First-principles data

formula, case, functional, remark, result
amorphous InGaZnO4, "O atom (bonded to 2 In and 1 Ga; 3.07 Å from the defect) at interstitial H (charge -1; as a hydroxyl; nearest metals Ga at 2.6 Å, Ga at 2.7 Å, In at 2.9 Å, Ga at 3.0 Å and Ga at 3.4 Å)", HSE06 on r²SCAN geometries, "such values missed their lab check; a learned potential made the glass; metals trap two of the electrons, and in HSE06 such forms are almost never as stable as charge +1; includes a lasting rearrangement of the glass", quadrupole coupling C_Q of ¹⁷O 5.39 MHz
a-InGaO (In:Ga = 2:1), "O atom (bonded to 3 In and 1 Ga; 2.70 Å from the defect) at interstitial H (charge +1; as a hydroxyl; nearest metals In at 2.5 Å, In at 2.5 Å, In at 2.6 Å, In at 2.9 Å and Ga at 3.0 Å)", HSE06 on r²SCAN geometries, "such values missed their lab check; a learned potential made the glass; the sign means little, as η is near 1", quadrupole coupling C_Q of ¹⁷O 2.36 MHz
amorphous indium gallium zinc oxide with an atomic ratio of In:Ga:Zn = 1:3:6, "O atom (bonded to 2 In and 2 Zn; 2.55 Å from the defect) at interstitial H (charge +1; as a hydroxyl; nearest metals Zn at 2.3 Å, Zn at 2.4 Å, Zn at 2.5 Å, Zn at 2.6 Å and In at 2.8 Å)", HSE06 on r²SCAN geometries, such values missed their lab check; a learned potential made the glass; includes a lasting rearrangement of the glass, quadrupole coupling C_Q of ¹⁷O 2.34 MHz
a-InGaO (In:Ga = 1:1), "O atom (neighbours Ga at 1.84 Å (which has 4 O), In at 2.03 Å (6 O), In at 2.08 Å (5 O); 2.5 Å from the defect) at interstitial H (charge -1; as H on metal; nearest metals In at 1.8 Å, In at 2.2 Å, In at 2.5 Å, Ga at 3.0 Å and Ga at 3.2 Å)", HSE06 on r²SCAN geometries, such values missed their lab check; a learned potential made the glass; usually not the lowest form at this charge, quadrupole coupling C_Q of ¹⁷O 3.86 MHz; field-gradient asymmetry η 0.50